First-principles data

triclinic Ca2AlGeAs (P-1, no. 2), neutral vacant arsenic site (VAs), 30-atom host supercell
functional: DFT-HSE06
calculated largest energy gap near the Fermi level: 0.205 eV
calculated gap between the highest occupied and lowest unoccupied levels: 0.000 eV

rhombohedral FeCo4Ni2 (R3m, no. 160), (11-20)-oriented surface, 4.9 Å thick
functional: DFT-r2SCAN
WF: 4.40 eV

orthorhombic Ir4Mg2CdSi (Fmm2, no. 42)
functional: DFT-r2SCAN
average DOS within approximately ±0.4 eV of the Fermi level: 0.360 states/eV per atom
ΔH_mix relative to Ir4Cd3Si (I4/mmm) and Ir4Mg3Si (I4/mmm): -26.80 meV/atom

tetragonal hafnium germanate (I4_1/a, no. 88), copper replacing hafnium (CuHf), 1/8 substitution
functional: DFT-r2SCAN
ΔE_sub: 13.31 eV

Al2S2Te (I41md)
functional: PET-OMAD-S+D3(BJ) (machine-learned potential)
bulk modulus: 29 GPa

Zr2TaC2N (P3m1), (11-20) surface, 8.1 Å film
functional: DFT-HSE06
average DOS within approximately ±0.2 eV of the Fermi level: 0.285 states/eV per atom

rhombohedral Y2Rh3Si (R-3m, no. 166), neutral yttrium-on-rhodium antisite (YRh), 24-atom host supercell
functional: r²SCAN+rVV10
average DOS within approximately ±0.4 eV of the Fermi level: 0.503 states/eV per atom

monoclinic CrPt4Cu3 (C2/m, no. 12)
functional: DFT-PBEsol
remark: doubtful: the average over energy may be far from the value at the Fermi level itself, and can even change the other way
near-EF spin polarization: 27.65 %

rhombohedral Ta2NbAg6 (R-3m, no. 166)
functional: DFT-PBEsol
aggregate compressional wave velocity VP: 4.613 km/s
vt (polycrystal): 2.394 km/s
ΘD (elastic): 312.4 K

B1 niobium carbide, chromium replacing niobium (CrNb), 1/16 substitution
functional: DFT-HSE06
remark: doubtful
net spin magnetisation per cell: 1.373 μ_B

h-ditungsten trinitride, sulfur replacing nitrogen (SN) (3-fold site), 1/24 substitution
functional: DFT-HSE06
average DOS within approximately ±0.4 eV of the Fermi level: 0.236 states/eV per atom

trigonal Hf3RhCo2Al3 (P31m, no. 157), neutral vacant hafnium site (VHf), 27-atom host supercell, chemical potentials taken from the elemental phases
functional: DFT-PBEsol
E_form: 3.63 eV

Pd3AgZn (C2/m), neutral Ag vacancy, 30-atom cell, from the pure elements
functional: DFT-r2SCAN
E_form: 1.44 eV

cubic NbNi2Sn (Fm-3m, no. 225), (110)-oriented surface, 6.5 Å thick
functional: GAM
remark: doubtful: it includes the strain energy of another functional's geometry
surface energy: 1.79 J m-2

rhombohedral LiYPo2 (R-3m, no. 166), neutral vacant lithium site (VLi), 28-atom host supercell
functional: DFT-r2SCAN
calculated largest energy gap near the Fermi level: 1.096 eV
calculated gap between the highest occupied and lowest unoccupied levels: 0.000 eV

triclinic Cu4Ge2S2TeSe3 (P1, no. 1)
functional: DFT-r2SCAN
average DOS within approximately ±0.4 eV of the Fermi level: 0.257 states/eV per atom
ΔH_mix relative to Cu2GeSSe2 (Imm2) and Cu2GeSTe2 (Imm2): 8.965 meV/atom

tetragonal HfAuAg (P4/nmm, no. 129)
functional: PET-OMAD-S (machine-learned potential)
wavenumber of the lowest-lying optical phonon at the Brillouin zone centre (negative if imaginary): 74.01 cm-1

monoclinic ScInS3 (P2_1/m, no. 11), atomically thin sheet, 2 monolayers
functional: r²SCAN+rVV10
me*: 0.70 m_e

orthorhombic Sr2IrO3 (Immm, no. 71), (100)-oriented surface, 3.6 Å thick
functional: SevenNet-0 (machine-learned potential)
surface energy: 0.76 J m-2

hexagonal RuIr3 (P-6m2, no. 187), palladium replacing iridium (PdIr) (next to 12 Ir), 1/27 substitution
functional: DFT-PBEsol
ΔE_sub: 0.30 eV

trigonal TiTa2Mo6 (P-31m, no. 162), silver replacing molybdenum (AgMo), 1/18 substitution
functional: DFT-HSE06
ΔE_sub: 2.53 eV

cubic BaIrP (P2_13, no. 198), sulfur replacing phosphorus (SP), 1/8 substitution
functional: HISS
average DOS within approximately ±0.4 eV of the Fermi level: 0.177 states/eV per atom

trigonal IrCu3Al6 (P3m1, no. 156), (11-20)-oriented surface, 6.2 Å thick
functional: DFT-r2SCAN
remark: doubtful
average DOS within approximately ±0.2 eV of the Fermi level: 0.298 states/eV per atom

tetragonal Co2ZnGe (P4/mmm, no. 123), copper replacing cobalt (CuCo), 1/16 substitution
functional: BEEF-vdW
remark: doubtful: the cells may be in different spin or electronic states, so their differences needn't come from the stated change
average DOS within approximately ±0.4 eV of the Fermi level: 0.577 states/eV per atom

Sc2Zr2Ag (I4/mmm), neutral Sc-on-Zr antisite, 25-atom cell
functional: DFT-HSE06
average DOS within approximately ±0.4 eV of the Fermi level: 1.003 states/eV per atom

CuBiO3, (100)-oriented film, ca. 10 Å thick, in the ordered crystal's own setting, outermost Bi sites occupied by Sb
functional: DFT-PBEsol
WF: 6.06 eV

rhombohedral Sc3BSn (R-3m, no. 166), antimony replacing tin (SbSn), 1/7 substitution
functional: r²SCAN+rVV10
ΔE_sub: -0.52 eV

MgSc3Ir2 (P4/mmm), Ca substituting for Mg, 1 in 4
functional: MACE-MPA-0 (machine-learned potential)
remark: doubtful: it relaxed to a cell whose proportions differ from the given one's by over 8%
ΔE_sub: 0.69 eV

MoN (P63/mmc), Lu substituting for Mo (site 1 of 2), 6.25% Lu
functional: OFR2
average DOS within approximately ±0.4 eV of the Fermi level: 0.406 states/eV per atom

LiSeAsS (Cm)
functional: WC
calculated largest energy gap near the Fermi level: 0.408 eV
calculated gap between the highest occupied and lowest unoccupied levels: 0.408 eV

tetragonal V5Cr3 (P4/mmm, no. 123), (110)-oriented surface, 6.1 Å thick
functional: r²SCAN+rVV10
WF: 4.94 eV

monoclinic BiSb3Se6 (P2_1/m, no. 11)
functional: DFT-PBEsol
remark: doubtful: the gap is so narrow that the bands may be inverted
me*: 0.15 m_e